formula  case  functional  remark  Ru 3d5/2 binding energy (referenced to the Fermi level, calibrated to one measured line) [eV]
bare RuAl(110) surface  surface Ru atom (bonded to 6 Al and 4 Ru, and to Al of the adsorbate; level with the adsorbate-free surface's top heavy atom) beside intact adsorbed AlHMe2, adsorption density 1.00 nm⁻²  PBEsol ΔSCF on r2SCAN+rVV10 geometries  its lab check passed, but had no case like this; partly dissociated, with a bond stretched by over 18%; its calibration, in a metal, may not carry over; at best metastable, as a reacted form is lower  278.56